When unstrained As2Se3 (P21/c) is measured, the band gap is 1.8 eV. According to LDA, alpha-As2Se3 ((010) in-plane biaxial strain of +0.75%) has a computed band gap of 1.2 eV.